Calculated properties

RPBE gives the (001) surface of Ag3Po2 (Pmma) (slab: large) a DFT (RPBE) adsorption energy for S* of 0.82 eV.
r2SCAN gives a tetragonal La$_6$Cu$_5$Sb$_8$(121) slab (I$\bar{4}$, No. 82) a specific surface energy of 0.91 J m-2.